Calculated properties

* trigonal CuPtF6 (P-31c), neutral platinum interstitial, cell size N_atoms = 48: r2SCAN largest spin moment on one atom 1.355 μB
* CsCl-type ScCo, (110) face, d_slab = 6.5 Å: HSE03 largest spin moment on one atom 1.658 μB